Simulation summary

Ta((CH3)3CN)(HN(CH3)2)(NH2) adsorbed on N-terminated ε-TaN(10-11) / r2SCAN+rVV10//rev-vdW-DF2 (remark: the same calculation in rev-vdW-DF2 missed its lab check) / reaction energy to form it from solid tantalum and gaseous CH4, NH3 and H2 0.36 eV